Computed values

When trigonal Ti2Sn3S4Se6 (P3m1) (same cell size and shape as Hf2Sn3S4Se6) is calculated with PET-OMat-S+D3(BJ) (machine-learned potential), the lowest Γ-point phonon frequency excluding acoustic modes (imaginary reported as negative) is -108.6 cm-1.

When antiperovskite Ca3SnO (Pm-3m) (biaxially strained by +1.5% in the (111) plane) is calculated with vdW-DF2, the lowest Γ-point phonon frequency excluding acoustic modes (imaginary reported as negative) is 94.79 cm-1.

We ran PBEsol on rhombohedral IrAuCu2 (R3m) (same cell size and shape as NiAuCu2) and found that its lowest Γ-point phonon frequency excluding acoustic modes (imaginary reported as negative) is 66.44 cm-1.

When CuGaGe (F-43m) is calculated with PET-OMat-S (machine-learned potential), the lowest Γ-point phonon frequency excluding acoustic modes (imaginary reported as negative) is 135.7 cm-1.

We ran PBEsol on hexagonal ordered Si0.5Ge0.5 (P6_3mc) and found that its lowest Γ-point phonon frequency excluding acoustic modes (imaginary reported as negative) is 40.57 cm-1.

We ran MACE-MPA-0 (machine-learned potential) on monoclinic Sc4PAsBiSb (P2/m) and found that its lowest Γ-point phonon frequency excluding acoustic modes (imaginary reported as negative) is 65.68 cm-1.

When K2Li4PSb (Pmm2) is calculated with r2SCAN, the lowest Γ-point phonon frequency excluding acoustic modes (imaginary reported as negative) is 62.23 cm-1.

When hexagonal Pt2B (P6_3/mmc) is calculated with rev-vdW-DF2, the lowest Γ-point phonon frequency excluding acoustic modes (imaginary reported as negative) is 25.45 cm-1.

We ran PBEsol on hexagonal Hf2S (dihafnium sulfide) (P6_3/mmc) (biaxially strained by -1.2% in the (10-10) plane) and found that its lowest Γ-point phonon frequency excluding acoustic modes (imaginary reported as negative) is 75.62 cm-1.

When MoPt (Pmma) (+3.6% shear strain between [010] and [001]) is calculated with HSE06, the lowest Γ-point phonon frequency excluding acoustic modes (imaginary reported as negative) is 95.99 cm-1.

When fluorite-type platinum dialuminide (Fm-3m) (under uniaxial strain of -1.2% in the [001] direction) is calculated with HSE12s, the lowest Γ-point phonon frequency excluding acoustic modes (imaginary reported as negative) is 237.1 cm-1.

When rhombohedral Rb2ScGaBr6 (R-3) is calculated with PBEsol, the lowest Γ-point phonon frequency excluding acoustic modes (imaginary reported as negative) is 10.38 cm-1, the relative permittivity εr (electronic contribution, averaged over directions) is 4.106, the static refractive index n(0) averaged over directions is 2.026 and the linear birefringence (e-ray index minus o-ray index) is -0.032.

We ran r2SCAN+D3(BJ)-ATM on monoclinic SrV2O6 (strontium metavanadate) (C2/m) and found that its lowest Γ-point phonon frequency excluding acoustic modes (imaginary reported as negative) is 92.15 cm-1, its relative permittivity εr (electronic contribution, averaged over directions) is 4.643 and its static refractive index n(0) averaged over directions is 2.155.

We ran MACE-MPA-0 (machine-learned potential) on ScZr2N2 (Immm) and found that its lowest Γ-point phonon frequency excluding acoustic modes (imaginary reported as negative) is 156.8 cm-1.

We ran r2SCAN on tetragonal Sc2HfInC (P4/mmm) (ε = +1.5% along [110], all other strain components zero) and found that its lowest Γ-point phonon frequency excluding acoustic modes (imaginary reported as negative) is 115.8 cm-1.

When trigonal Ge2As2Te5 (P-3m1) (under uniaxial strain of -2.25% in the [11-20] direction) is calculated with LDA, the lowest Γ-point phonon frequency excluding acoustic modes (imaginary reported as negative) is -49.96 cm-1.